At the r2SCANh level, Ac$_2$SiI$_2$ (P$\bar{3}$m1) (+2% biaxial strain in the (0001) plane, other dimensions held) shows a calculated E$_g$^dir of 1.080 eV. According to HISS, BaAu$_2$SnSeS$_3$ (P1) has a calculated E$_g$^dir of 2.459 eV and a hole conductivity effective mass (directional harmonic mean) of 0.556 mₑ. According to mBJ, ZnGa$_2$SSe$_3$ (P1) has a calculated E$_g$^dir of 2.801 eV. At the HSE06 hybrid DFT level, Cd$_6$Zn$_4$Se$_2$TeS$_7$ (Pm) shows a calculated E$_g$^dir of 1.109 eV. According to r2SCAN+rVV10, InGeTe$_3$ (P$\bar{3}$1m) (+1% biaxial strain in the (0001) plane, other dimensions held) has a calculated E$_g$^dir of 0.956 eV. At the TPSS level, Mg$_2$ZrSiO$_6$ (R3) shows a calculated E$_g$^dir of 4.866 eV. At the vdW-DF3-opt2 level, RbMgAuTe2 (Cmme) shows a calculated E$_g$^dir of 2.101 eV. At the B1WC level, Ba$_3$Mg$_2$Cu$_2$As$_4$ (P$\bar{3}$m1) (+2% uniaxial strain along [11-20]) shows a calculated E$_g$^dir of 1.267 eV. At the WC level, InAl$_5$AsSb$_5$ (P3m1) shows a calculated E$_g$^dir of 0.423 eV. At the ωB97X level, BiPTe$_2$S$_4$ (P1) (at 2 GPa) (remark: doubtful: the cells may differ in a second way, such as a distortion that only some of them made, so their differences needn't come from the stated change) shows a calculated E$_g$^dir of 6.193 eV. At the GW (G0W0@HSE06) level, C$_4$H$_6$N$_2$Te$_2$Pb (Pmmn) (at 1 GPa) shows a calculated E$_g$^dir of 3.403 eV. At the r2SCAN meta-GGA level, Cs$_2$KHSe$_2$O$_8$ (C2/m) shows a calculated E$_g$^dir of 4.822 eV. At the PBEsol+D3(BJ) level, C$_{24}$H$_{15}$F$_6$O$_8$PS$_8$ (P$\bar{1}$) (remark: doubtful: the gap is so narrow that the bands may be crossed or inverted) shows a calculated E$_g$^dir of 0.083 eV. At the GLLB-SC level, In$_3$VO$_7$ (R3m) (+2% biaxial strain in the (0001) plane) shows a calculated E$_g$^dir of 5.227 eV. At the HSE06 hybrid DFT level, BaSrGa$_2$F$_{10}$ (Imm2) shows a calculated E$_g$^dir of 7.529 eV. According to HSE06 hybrid DFT, PtZr$_3$S$_6$Se$_2$ (R$\bar{3}$m) has a calculated E$_g$^dir of 1.164 eV and a hole conductivity effective mass (directional harmonic mean) of 0.515 mₑ.